4H-SiC, Be atom occupying a Si lattice site paired with a Sc atom occupying a Si lattice site (Be_Si–Sc_Si), 4H polytype, charge -2, spin 1/2, on the hexagonal site of Si and the quasi-cubic site of Si, about Cs symmetry, nucleus: Si with 4 C at 1.86 to 1.89 Å, 4.5 Å from the atom with the most spin, mean of 2 alike / DD-PBE0 on HSE06 geometries / Voronoi atomic spin population ρ: 0.008 electrons
HfO2 (Pca21), C on O's site next to Ti on Hf's site, charge -1, spin 1/2, on the O site with 3 Hf at a mean 2.10 Å, about C1 symmetry, nucleus: Hf with 6 O at 2.03 to 2.29 Å and 1 C at 2.25 Å, 2.25 Å from the atom with the most spin / PBEsol on HSE06 geometries (remark: this charge is never the stable one; the electron may be partly the host's own) / Voronoi atomic spin population ρ: 0.010 electrons